At the r2SCAN level, Ag₆SiO₄(SO₄) (I4₁/amd) (remark: without LO-TO splitting) shows a highest-frequency Γ mode without LO–TO splitting of 1091 cm-1.